When the (100) surface plane of Ti2TaGe2 (P4/mbm, no. 127) (film 10.2 angstroms in thickness) is calculated with HSE06, the calculated band gap Eg is 0.00 eV.